Relaxed structures from a DFT study of S on Si's site near the interface of pseudomorphic Si0.75Ge0.25 on Si(001)

They can include metastable forms and reference structures, such as a clean host or a free molecule. Learned potentials proposed many of the starting structures, and made any amorphous part.

A periodic cell (Ge30SSi209), relaxed in HSE06:
240
Lattice="12.174 0 0 0 12.174 0 0 0 32.9198" pbc="T T T"
Si 7.915 0.599 0.684
Si 11.564 1.854 0.69
Si 3.038 3.031 0.709
Si 6.679 4.288 0.687
Ge 10.343 5.474 0.712
Si 1.83 6.683 0.706
Si 5.468 7.926 0.705
Ge 9.12 9.134 0.712
Ge 0.63 10.307 0.689
Si 4.27 11.565 0.714
Ge 0.012 0.026 2.087
Si 3.659 1.216 2.079
Ge 7.31 2.445 2.081
Si 10.968 3.633 2.104
Si 2.405 4.85 2.058
Si 6.106 6.111 2.052
Si 9.752 7.31 2.12
Si 1.231 8.478 2.107
Si 4.856 9.74 2.086
Si 8.47 10.981 2.086
Ge 4.247 5.501 3.437
Si 7.91 6.715 3.435
Si 1.864 0.615 3.467
Si 5.467 1.8 3.461
Si 9.163 3.033 3.477
Si 0.6 4.281 3.458
Si 11.581 7.898 3.476
Si 3.038 9.14 3.465
Si 6.668 10.359 3.46
Ge 10.303 11.573 3.498
Si 6.086 0.009 4.84
Si 3.608 7.325 4.84
Si 7.295 8.524 4.787
Si 10.973 9.713 4.829
Si 2.466 10.98 4.824
Si 9.716 1.251 4.897
Ge 1.205 2.441 4.869
Ge 4.867 3.63 4.878
Ge 8.531 4.884 4.854
Si 0.003 6.083 4.857
Si 7.882 0.651 6.225
Si 1.819 6.691 6.224
Ge 5.479 7.893 6.202
Ge 9.133 9.087 6.204
Ge 0.618 10.378 6.224
Si 4.258 11.627 6.201
Si 11.529 1.835 6.275
Si 3.023 3.06 6.285
Si 6.705 4.261 6.265
Si 10.381 5.473 6.253
Si 12.17 0.04 7.648
Si 3.648 1.238 7.618
Si 7.299 2.45 7.623
Si 10.954 3.661 7.642
Si 2.425 4.889 7.624
Si 6.079 6.063 7.623
Si 9.718 7.254 7.621
Si 1.205 8.506 7.583
Ge 4.88 9.796 7.598
Ge 8.539 10.987 7.616
Si 1.829 0.645 8.993
Si 5.465 1.873 8.976
Si 9.12 3.044 9
Si 0.61 4.28 9.003
Si 4.259 5.461 8.984
Si 7.899 6.656 8.977
Ge 11.55 7.927 9.005
Ge 3.002 9.157 9.001
Si 6.708 10.367 9.003
Si 10.374 11.591 9.031
Ge 6.104 0.045 10.369
Si 9.729 1.231 10.374
Si 1.25 2.471 10.362
Si 4.864 3.668 10.378
Si 8.478 4.854 10.361
Si 0.023 6.088 10.388
Ge 3.654 7.281 10.411
Ge 7.311 8.512 10.38
Si 10.948 9.774 10.416
Si 2.371 11 10.375
Ge 10.315 5.522 11.739
Si 7.934 0.651 11.777
Ge 11.59 1.816 11.755
Si 3.045 3.085 11.752
Si 6.678 4.272 11.761
Si 1.803 6.688 11.798
Si 5.492 7.885 11.8
Si 9.13 9.177 11.782
Si 0.603 10.357 11.772
Ge 4.214 11.594 11.764
Si 3.608 1.273 13.132
Si 7.317 2.47 13.129
Si 9.692 7.352 13.143
Si 1.234 8.539 13.13
Si 8.508 10.997 13.134
Ge 10.959 3.683 13.194
Si 2.444 4.885 13.156
Si 6.083 6.077 13.169
Ge 4.871 9.723 13.189
Si 0.007 12.147 13.166
Si 1.832 0.601 14.502
Ge 5.469 1.843 14.527
Si 9.088 3.083 14.543
Si 0.658 4.285 14.548
Si 4.247 5.495 14.546
Si 7.902 6.713 14.529
Ge 11.546 7.969 14.517
Si 10.33 11.576 14.494
Si 3.009 9.123 14.563
Si 6.727 10.372 14.55
Ge 9.715 1.227 15.912
Ge 1.226 2.425 15.927
Si 4.867 3.692 15.931
Si 8.507 4.9 15.908
Si 3.652 7.323 15.931
Si 7.316 8.536 15.902
Si 10.913 9.807 15.895
Si 2.428 10.98 15.878
Si 6.075 12.159 15.926
Ge 0.014 6.11 15.957
Si 0.527 10.574 17.123
Si 7.873 0.599 17.303
Si 11.546 1.851 17.319
Si 3.079 3.041 17.305
Si 6.699 4.276 17.282
Si 10.317 5.48 17.296
Si 1.9 6.623 17.333
Si 5.495 7.915 17.266
Si 9.131 9.147 17.274
Si 4.24 11.549 17.266
Si 3.66 1.196 18.648
Si 7.296 2.441 18.644
Si 6.109 6.098 18.645
Si 9.771 7.327 18.625
Si 4.839 9.719 18.62
Si 12.152 0.034 18.652
Si 10.939 3.675 18.663
Si 2.466 4.83 18.702
S 1.271 8.413 18.739
Si 8.496 10.948 18.651
Si 1.821 0.596 20
Si 5.481 1.812 20.009
Si 9.124 3.034 20.012
Si 0.611 4.236 20.022
Si 4.301 5.459 20.027
Si 7.949 6.703 20.008
Si 6.663 10.328 20.007
Si 10.338 11.555 20.002
Si 11.558 7.851 20.069
Si 3.093 9.075 20.066
Si 2.412 10.932 21.348
Si 9.735 1.202 21.368
Si 1.219 2.41 21.375
Si 4.885 3.63 21.382
Si 8.529 4.863 21.367
Si 0.025 6.045 21.396
Si 3.669 7.255 21.4
Si 7.306 8.512 21.366
Si 10.98 9.736 21.352
Si 6.085 12.159 21.365
Si 7.912 0.59 22.728
Si 11.563 1.808 22.729
Si 3.045 3.031 22.729
Si 6.709 4.247 22.735
Si 10.351 5.46 22.735
Si 5.494 7.898 22.741
Si 9.145 9.111 22.71
Si 0.609 10.337 22.735
Si 4.254 11.537 22.708
Si 1.838 6.672 22.753
Si 3.648 1.195 24.079
Si 7.312 2.416 24.09
Si 10.959 3.632 24.096
Si 2.441 4.845 24.105
Si 6.097 6.068 24.098
Si 9.746 7.291 24.085
Si 1.221 8.509 24.094
Si 4.872 9.727 24.085
Si 8.533 10.94 24.081
Si -0.001 12.163 24.094
Si 1.827 0.599 25.449
Si 5.478 1.807 25.439
Si 3.048 9.122 25.449
Si 6.702 10.334 25.441
Si 9.133 3.025 25.454
Si 0.609 4.246 25.457
Si 4.268 5.463 25.455
Si 7.923 6.682 25.452
Si 11.567 7.901 25.451
Si 10.349 11.553 25.453
Si 9.742 1.204 26.817
Si 1.22 2.423 26.814
Si 4.874 3.632 26.806
Si 8.525 4.853 26.811
Si 0.001 6.075 26.813
Si 3.655 7.293 26.806
Si 7.309 8.51 26.805
Si 10.96 9.728 26.811
Si 2.438 10.949 26.808
Si 6.09 12.16 26.804
Si 7.91 0.598 28.17
Si 11.569 1.818 28.175
Si 3.049 3.035 28.169
Si 6.695 4.246 28.169
Si 10.348 5.464 28.171
Si 1.829 6.69 28.167
Si 5.481 7.902 28.162
Si 9.131 9.123 28.17
Si 0.613 10.341 28.168
Si 4.263 11.558 28.168
Si 3.656 1.212 29.532
Si 7.301 2.422 29.533
Si 10.959 3.644 29.539
Si 2.439 4.865 29.526
Si 6.08 6.074 29.524
Si 9.734 7.292 29.524
Si 1.223 8.517 29.528
Si 4.875 9.727 29.52
Si 8.522 10.951 29.532
Si 0.007 12.166 29.529
Si 1.831 0.604 30.893
Si 5.476 1.822 30.901
Si 9.126 3.034 30.891
Si 0.619 4.26 30.89
Si 4.257 5.475 30.896
Si 7.902 6.691 30.88
Si 11.564 7.903 30.875
Si 3.055 9.12 30.886
Si 6.691 10.344 30.886
Si 10.352 11.568 30.884
Si 8.494 4.862 32.235
Si 0.021 6.094 32.243
Si 7.274 8.51 32.239
Si 10.954 9.731 32.217
Si 2.476 10.956 32.238
Si 9.744 1.214 32.258
Si 1.222 2.433 32.252
Si 4.857 3.65 32.262
Si 3.651 7.301 32.264
Si 6.087 12.167 32.257

A periodic cell (Ge60SSi419, charge +2), relaxed in HSE06:
480
Lattice="12.174 12.174 0 -12.174 12.174 0 0 0 32.9198" pbc="T T T"
Si -0.611 1.855 0.691
Ge -1.83 5.475 0.713
Si 1.83 6.684 0.707
Si -6.705 7.927 0.705
Si 5.468 7.927 0.705
Ge -3.053 9.136 0.713
Ge 9.119 9.135 0.713
Ge 0.63 10.307 0.689
Si -7.904 11.566 0.714
Si 4.269 11.565 0.714
Si -4.26 12.773 0.685
Si 7.914 12.773 0.685
Si -0.61 14.028 0.69
Si -9.137 15.206 0.709
Si 3.037 15.205 0.71
Si -5.495 16.462 0.688
Si 6.679 16.462 0.688
Ge -1.831 17.648 0.714
Si 1.83 18.857 0.708
Ge 0.63 22.482 0.69
Ge 0.012 0.026 2.086
Si -1.205 3.633 2.105
Si 2.405 4.85 2.058
Si -6.067 6.111 2.052
Si 6.106 6.11 2.052
Si -2.422 7.31 2.12
Si 1.231 8.478 2.107
Si -7.317 9.739 2.086
Si 4.856 9.739 2.086
Si -3.704 10.98 2.086
Si 8.469 10.979 2.087
Ge 0.013 12.199 2.086
Si -8.515 13.39 2.078
Si 3.659 13.389 2.079
Ge -4.864 14.618 2.081
Ge 7.31 14.618 2.081
Si -1.204 15.806 2.105
Si 2.406 17.023 2.058
Si -2.423 19.483 2.119
Si 1.231 20.652 2.107
Ge 4.248 5.497 3.436
Si -4.262 6.711 3.436
Ge 4.249 17.671 3.436
Si -4.263 18.885 3.435
Si -3.01 3.03 3.477
Si 0.603 4.276 3.459
Si -0.592 7.894 3.477
Si -9.134 9.136 3.465
Si 3.04 9.136 3.466
Si -5.505 10.354 3.46
Si 6.668 10.354 3.461
Ge -1.869 11.569 3.497
Ge 10.304 11.57 3.497
Si -10.309 12.786 3.467
Si 1.865 12.785 3.467
Si -6.705 13.971 3.46
Si 5.469 13.97 3.46
Si -3.01 15.203 3.477
Si 0.603 16.449 3.459
Si -0.592 20.067 3.476
Si 3.609 7.319 4.84
Si -4.878 8.518 4.787
Si 7.293 8.516 4.787
Si -1.199 9.709 4.828
Si -9.706 10.976 4.822
Si 2.468 10.975 4.823
Si -6.085 12.178 4.838
Si 6.088 12.177 4.839
Si 3.61 19.494 4.838
Si -1.2 21.883 4.826
Ge 1.208 2.436 4.87
Ge -3.64 4.879 4.854
Si 0.005 6.077 4.857
Si -2.454 13.419 4.895
Si 9.719 13.42 4.895
Ge 1.21 14.608 4.87
Ge -7.305 15.8 4.876
Ge 4.869 15.8 4.877
Ge -3.641 17.053 4.853
Si 0.005 18.251 4.855
Si 1.822 6.682 6.225
Ge -6.694 7.883 6.202
Ge 5.479 7.882 6.205
Ge -3.038 9.079 6.203
Ge 0.621 10.37 6.223
Si -7.913 11.618 6.199
Si 4.261 11.618 6.201
Si -4.288 12.816 6.223
Si 7.885 12.817 6.223
Si 1.823 18.855 6.223
Ge -3.039 21.252 6.2
Ge 0.62 22.544 6.221
Si -0.642 1.828 6.273
Si 3.029 3.05 6.286
Si -1.79 5.464 6.254
Si -0.64 14 6.272
Si 3.031 15.222 6.287
Si -5.466 16.427 6.264
Si 6.708 16.426 6.264
Si -1.79 17.638 6.251
Si -0.001 0.03 7.643
Si -1.217 3.651 7.643
Si 2.428 4.878 7.625
Si -2.452 7.246 7.619
Si 1.208 8.498 7.581
Ge -7.29 9.788 7.596
Ge 4.881 9.787 7.598
Ge -3.632 10.978 7.615
Ge 8.54 10.976 7.611
Si 0 12.204 7.645
Si -8.517 13.4 7.619
Si 3.658 13.399 7.623
Si -4.871 14.614 7.62
Si 7.303 14.614 7.622
Si -1.216 15.825 7.639
Si 2.429 17.052 7.623
Si -6.096 18.223 7.627
Si 6.08 18.225 7.624
Si -2.454 19.42 7.617
Si 1.208 20.672 7.578
Si 0.614 4.267 9.003
Si 4.259 5.441 8.992
Si -4.271 6.646 8.974
Ge -0.619 7.916 9.003
Ge 3.005 9.144 9
Si -5.462 10.355 9.001
Si 6.712 10.357 9.001
Si -1.795 11.579 9.029
Si 10.376 11.577 9.023
Si -10.341 12.807 8.987
Si 1.834 12.806 8.992
Si -6.698 14.03 8.98
Si 5.479 14.029 8.985
Si -3.048 15.204 8.996
Si 9.123 15.205 9.001
Si 0.614 16.44 8.999
Si 4.262 17.615 8.987
Si -4.271 18.821 8.974
Ge -0.62 20.09 8.999
Ge 3.006 21.318 8.996
Si 1.256 2.453 10.359
Si -3.693 4.844 10.358
Si 0.027 6.077 10.385
Ge 3.657 7.268 10.409
Ge -4.856 8.502 10.375
Ge 7.312 8.502 10.375
Si -1.22 9.764 10.413
Si -9.797 10.988 10.368
Si 2.374 10.987 10.374
Ge -6.053 12.204 10.375
Ge 6.122 12.2 10.382
Si -2.44 13.391 10.372
Si 9.731 13.385 10.369
Si 1.254 14.63 10.359
Si -7.311 15.814 10.386
Si 4.866 15.82 10.384
Si -3.693 17.015 10.351
Si 0.025 18.25 10.38
Ge 3.661 19.442 10.403
Si -1.224 21.937 10.407
Ge -0.583 1.799 11.744
Ge -1.855 5.51 11.734
Ge -1.856 17.682 11.729
Si 3.041 3.051 11.767
Si 1.808 6.673 11.796
Si -6.673 7.869 11.793
Si 5.497 7.873 11.796
Si -3.035 9.161 11.779
Si 9.135 9.165 11.776
Si 0.608 10.342 11.771
Ge -7.954 11.581 11.757
Ge 4.22 11.579 11.762
Si -4.22 12.803 11.789
Si 7.958 12.802 11.796
Ge -0.579 13.975 11.752
Si 3.045 15.229 11.76
Si -5.489 16.43 11.752
Si 6.682 16.432 11.76
Si 1.81 18.843 11.785
Si 0.606 22.52 11.761
Si -2.476 7.338 13.14
Si 1.24 8.525 13.126
Si 3.608 13.416 13.148
Si -4.851 14.629 13.123
Si 7.322 14.629 13.129
Si 2.447 17.042 13.148
Si -2.492 19.509 13.13
Si 1.241 20.699 13.107
Ge -1.217 3.66 13.176
Si 2.448 4.864 13.151
Ge -7.282 9.716 13.173
Ge 4.877 9.712 13.183
Si -3.641 10.972 13.151
Si 8.534 10.966 13.163
Si 0.01 12.133 13.165
Si -8.563 13.407 13.156
Ge -1.22 15.843 13.184
Si -6.083 18.234 13.156
Si 6.092 18.241 13.168
Si 0.012 24.305 13.159
Si 0.648 4.26 14.522
Si 4.262 5.481 14.528
Si -4.265 6.698 14.528
Ge -0.62 7.945 14.512
Si -1.82 11.553 14.519
Si 10.365 11.564 14.526
Si -10.36 12.746 14.527
Si 1.828 12.744 14.518
Ge -6.696 14.009 14.527
Ge 5.474 14.005 14.524
Si -3.084 15.245 14.54
Si 9.093 15.25 14.537
Si 0.661 16.43 14.531
Si 4.253 17.645 14.535
Si -4.275 18.877 14.526
Ge -0.623 20.122 14.482
Si 3.021 21.279 14.53
Si 3.018 9.107 14.556
Si -5.437 10.359 14.55
Si 6.728 10.363 14.552
Ge 1.236 2.422 15.921
Si -3.658 4.888 15.911
Ge 0.022 6.072 15.932
Si 3.657 7.295 15.908
Si -4.849 8.524 15.897
Si 7.301 8.523 15.898
Si -1.228 9.771 15.926
Si -9.71 10.927 15.899
Si 2.428 10.942 15.905
Si -6.08 12.155 15.916
Si 6.078 12.155 15.925
Ge -2.46 13.391 15.909
Ge 9.712 13.396 15.913
Ge 1.225 14.586 15.923
Si -7.301 15.86 15.921
Si 4.875 15.856 15.926
Si -3.674 17.061 15.902
Ge -0.018 18.261 15.925
Si 3.675 19.498 15.905
Si -1.248 21.915 15.922
Si 0.589 22.588 17.239
Si -0.613 1.819 17.304
Si -1.843 5.454 17.296
Si 1.866 6.704 17.31
Si -6.67 7.908 17.265
Si 5.478 7.926 17.267
Si -3.041 9.123 17.282
Si 9.107 9.14 17.28
Si 0.605 10.356 17.279
Si -7.912 11.574 17.272
Si 4.244 11.565 17.273
Si -4.295 12.767 17.309
Si 7.872 12.774 17.305
Si -0.622 13.993 17.317
Si -9.094 15.236 17.302
Si 3.071 15.238 17.291
Si 6.702 16.445 17.278
Si -5.479 16.451 17.282
Si -1.862 17.619 17.297
Si 1.876 18.821 17.27
Si -6.074 6.091 18.644
Si 6.098 6.107 18.638
Si -2.428 7.297 18.645
Si 1.222 8.532 18.645
Si -7.304 9.736 18.604
Si 4.86 9.744 18.639
Si -3.672 10.938 18.649
Si -8.506 13.399 18.644
Si 3.652 13.397 18.65
Si -4.878 14.616 18.643
Si 7.296 14.616 18.649
Si -2.438 19.479 18.61
S 1.225 20.704 18.648
Si -0.002 0.002 18.693
Si -1.218 3.642 18.668
Si 2.453 4.876 18.665
Si 8.5 10.954 18.654
Si -0.01 12.165 18.657
Si -1.234 15.814 18.664
Si 2.445 17.04 18.701
Si 0.615 4.269 20.012
Si 4.28 5.49 20.018
Si -4.254 6.698 20.01
Si -0.604 7.912 20.004
Si -9.08 9.149 20.045
Si 3.042 9.137 20.01
Si -5.496 10.337 20.023
Si 6.68 10.345 20.013
Si -1.842 11.553 20.012
Si 10.323 11.572 20.012
Si -10.334 12.807 20.009
Si 1.823 12.781 20.007
Si -6.691 14.005 20.016
Si 5.477 13.998 20.012
Si -3.057 15.208 20.019
Si 9.123 15.215 20.014
Si 0.598 16.417 20.015
Si 4.289 17.645 20.018
Si -4.252 18.88 20.02
Si -0.657 20.07 20.045
Si 1.216 2.448 21.377
Si -3.653 4.87 21.372
Si 0.002 6.092 21.371
Si 3.653 7.311 21.371
Si -4.87 8.516 21.373
Si 7.298 8.526 21.373
Si -1.22 9.733 21.369
Si -9.767 10.978 21.372
Si 2.436 10.96 21.372
Si -6.086 12.176 21.369
Si 6.085 12.174 21.373
Si -2.441 13.381 21.372
Si 9.732 13.398 21.381
Si 1.218 14.597 21.378
Si -7.3 15.832 21.373
Si 4.874 15.816 21.383
Si -3.656 17.042 21.367
Si 0.032 18.245 21.375
Si 3.639 19.448 21.376
Si -1.205 21.944 21.374
Si -0.61 1.831 22.732
Si 3.046 3.051 22.732
Si -1.825 5.48 22.729
Si 1.828 6.699 22.731
Si -6.698 7.925 22.729
Si 5.475 7.913 22.736
Si -3.044 9.129 22.734
Si 0.606 10.349 22.728
Si -7.906 11.556 22.725
Si 4.259 11.567 22.733
Si -4.262 12.776 22.736
Si 7.909 12.78 22.734
Si -0.615 13.995 22.73
Si 3.041 15.216 22.734
Si -5.478 16.436 22.736
Si 6.7 16.433 22.735
Si -1.835 17.664 22.723
Si -3.044 21.291 22.726
Si 1.826 18.871 22.757
Si 0.608 22.525 22.753
Si -0.004 0.012 24.1
Si -1.219 3.656 24.093
Si 2.433 4.874 24.092
Si 6.085 6.088 24.094
Si -2.436 7.302 24.091
Si 1.216 8.525 24.09
Si -7.307 9.74 24.096
Si 4.87 9.742 24.091
Si -3.652 10.953 24.095
Si 8.531 10.956 24.088
Si -0.002 12.172 24.092
Si -8.53 13.39 24.082
Si 3.651 13.39 24.095
Si -4.869 14.606 24.089
Si 7.305 14.606 24.095
Si -1.212 15.83 24.082
Si 2.436 17.034 24.101
Si 6.077 18.259 24.086
Si -2.433 19.478 24.096
Si 1.216 20.699 24.108
Si -4.266 6.697 25.446
Si 3.042 9.133 25.449
Si 6.7 10.343 25.447
Si -6.698 13.994 25.443
Si -3.043 15.221 25.445
Si -3.044 3.043 25.453
Si 0.608 4.265 25.452
Si 4.259 5.478 25.451
Si -0.61 7.915 25.451
Si -9.129 9.134 25.46
Si -5.478 10.347 25.454
Si -1.826 11.566 25.454
Si 10.347 11.567 25.458
Si -10.347 12.787 25.454
Si 1.823 12.784 25.451
Si 5.478 13.998 25.452
Si 0.604 16.436 25.455
Si 4.26 17.652 25.455
Si -4.263 18.867 25.453
Si -0.613 20.087 25.461
Si 1.217 2.441 26.813
Si -3.66 4.868 26.808
Si -0.003 6.09 26.812
Si 3.65 7.306 26.807
Si -4.87 8.519 26.811
Si 7.307 8.521 26.811
Si -1.217 9.74 26.812
Si -9.74 10.962 26.815
Si 2.435 10.959 26.809
Si -6.091 12.174 26.81
Si 6.089 12.171 26.808
Si -2.432 13.396 26.811
Si 9.738 13.395 26.817
Si 1.216 14.609 26.813
Si -7.308 15.821 26.804
Si 4.87 15.823 26.811
Si -3.654 17.039 26.811
Si -0.002 18.26 26.818
Si 3.651 19.478 26.812
Si -1.218 21.916 26.818
Si -0.607 1.83 28.175
Si 3.045 3.046 28.171
Si -1.832 5.476 28.168
Si 1.826 6.699 28.169
Si -6.695 7.91 28.168
Si 5.478 7.909 28.164
Si -3.044 9.133 28.171
Si 9.128 9.132 28.175
Si 0.611 10.349 28.169
Si -7.914 11.568 28.175
Si 4.261 11.565 28.169
Si -4.264 12.785 28.167
Si 7.909 12.782 28.172
Si -0.608 14.004 28.175
Si 3.044 15.219 28.171
Si -5.484 16.428 28.168
Si 6.692 16.432 28.173
Si -1.831 17.647 28.173
Si 1.826 18.872 28.173
Si 0.611 22.524 28.173
Si 0.005 0.003 29.531
Si -1.22 3.655 29.537
Si 2.436 4.874 29.527
Si 6.077 6.082 29.525
Si -2.442 7.301 29.525
Si 1.221 8.525 29.529
Si -7.302 9.735 29.524
Si 4.872 9.734 29.522
Si -3.653 10.961 29.529
Si 8.52 10.96 29.534
Si 0.005 12.175 29.528
Si -8.522 13.396 29.535
Si 3.654 13.394 29.532
Si -4.876 14.605 29.532
Si 7.298 14.605 29.534
Si -1.218 15.827 29.54
Si 2.437 17.046 29.53
Si 6.078 18.257 29.529
Si -2.441 19.474 29.527
Si 1.221 20.699 29.532
Si 0.615 4.266 30.889
Si 4.255 5.48 30.897
Si -4.272 6.697 30.883
Si -0.611 7.908 30.876
Si -9.119 9.126 30.89
Si 3.054 9.125 30.888
Si 6.69 10.349 30.888
Si -5.483 10.351 30.887
Si -1.823 11.574 30.884
Si 10.351 11.574 30.886
Si -10.346 12.784 30.895
Si 1.829 12.783 30.892
Si -6.7 14.002 30.902
Si 5.473 14.001 30.902
Si -3.051 15.213 30.892
Si 9.124 15.213 30.892
Si 0.616 16.438 30.892
Si 4.256 17.654 30.899
Si -4.274 18.869 30.882
Si -0.611 20.081 30.878
Si -3.68 4.867 32.236
Si 0.019 6.098 32.243
Si -4.9 8.516 32.24
Si 7.273 8.514 32.24
Si -1.221 9.735 32.218
Si -9.699 10.961 32.239
Si 2.475 10.96 32.238
Si -3.68 17.04 32.236
Si 0.02 18.271 32.245
Si -1.221 21.909 32.219
Si 1.219 2.439 32.253
Si 3.649 7.304 32.265
Si -6.088 12.171 32.257
Si 6.085 12.171 32.257
Si -2.432 13.392 32.258
Si 9.742 13.393 32.258
Si 1.221 14.611 32.253
Si -7.318 15.828 32.262
Si 4.856 15.827 32.263
Si 3.65 19.478 32.267
